Calculated properties

an O vacancy near the interface of amorphous Hf0.5Zr0.5O2 on amorphous SiO2, 1.3 Å into the amorphous Hf0.5Zr0.5O2 from interface 2, total charge +1, reaction: H in the O vacancy → the vacancy + H on a nearby anion / DFT-r2SCAN (remark: one path at one site in one model; only H's modes are counted, with one too many at the saddle; not checked against measurements) / ΔZPE of the forward barrier for H: 0.048 eV / ZPE correction to Ea,fwd with D in place of H: 0.034 eV / zero-point energy correction to the reverse barrier for hydrogen: -0.044 eV / ΔE_ZPE,rev (D): -0.031 eV / ΔZPE of reaction for H: 0.092 eV / ΔE_ZPE (reaction, D): 0.065 eV